## bare ZrN(100), ordered monolayer of the carboxylic acid C7H6O2 (R-COOH → RCOO* + ½ H2, R = phenyl), 3.18 molecules per nm², 1 per cell
rev-vdW-DF2 results
mean count of surface attachment bonds: 2 per molecule
mean bond length between adsorbate O and surface Zr: 2.20 Å